DFT results

[r²SCAN] CuFeCo4Se8 in I-4m2, neutral missing selenium atom (v_Se) (next to 3 Co and 1 Fe), supercell size: 28 atoms (remark: not the ground state): DOS within ~0.4 eV of EF = 0.370 states/eV per atom, spin polarisation in the vicinity of the Fermi level = -10.32 %, total magnetization of the cell = 9.935 μ_B, largest on-site spin moment = 3.423 μ_B
[r2SCAN+D3(BJ)] K5AuCl4 in C2/m, barium-for-potassium substitution (Ba_K) (next to 6 Cl), 1 out of 25 (remark: doubtful): total magnetization of the cell = 0.498 μ_B, largest on-site spin moment = 0.018 μ_B
[GGA-PBEsol] NiPtAl in Pnma: enthalpy of formation = -0.71 eV atom⁻¹
[optPBE-vdW] Pt3AuZn2 in P4/mmm, neutral missing platinum atom (v_Pt) (next to 4 Pt and 8 Zn), 24-atom supercell, elemental reference states (remark: doubtful: it includes the strain energy of another functional's geometry): ΔEf = 0.79 eV